With r2SCAN, we obtain for Cs4Sn4BrCl11 (Pm) (remark: doubtful) a hole mass (harmonic mean over directions) of 2.978 m_e.
With PBEsol, we obtain for HgZn3S3Se (P3m1) a hole mass (harmonic mean over directions) of 0.307 m_e, a shear modulus (Hill average) of 26.61 GPa, a Young's modulus (Hill average) of 70.71 GPa, an elastic constant C11 of 102.5 GPa and an elastic constant C12 of 51.93 GPa.